Simulation summary

hafnium germanate (No. 88) by a search for hops corrected in HSE06 (with a learned potential, which alone relaxed some or all structures) -> O vacancy migration barrier for 3D diffusion (HSE06) 1.49 eV
dolomite-type MgSn(BO$_{3}$)$_{2}$ by HSE06 (on a learned potential's structures, which DFT didn't relax again where its forces were small, with any size correction from that potential's own relaxations, and in HSE06's lattice) (remark: here with no correction for the supercell's size) -> O vacancy migration barrier for 3D diffusion (HSE06) 1.25 eV
Zr$_{3}$GeO$_{8}$ (No. 121) by a search for hops corrected in HSE06 (with a learned potential, which alone relaxed some or all structures) -> O vacancy migration barrier for 3D diffusion (HSE06) 1.33 eV
monoclinic praseodymium niobate by HSE06 (on a learned potential's structures, which DFT didn't relax again where its forces were small, with any size correction from that potential's own relaxations, and in HSE06's lattice) (remark: here with no correction for the supercell's size) -> O vacancy migration barrier for 3D diffusion (HSE06) 0.89 eV